Calculated properties

Q: What does RPBE on r2SCAN geometries give for Ga diffusion by exchange with a vacancy in nickel monosilicide (Pnma, #62) (Si-site species + V_Si pair, cell setting with b < a < c) (remark: not checked against measurements; an upper bound; activation energies built on it missed their lab check)?
A: The diffusion barrier along [010] is 1.37 eV, the upper bound on the migration barrier for three-dimensional diffusion is 1.50 eV and the maximum saddle-point energy of the dopant-moving jumps, with the lowest dopant–vacancy pair as zero is 0.50 eV.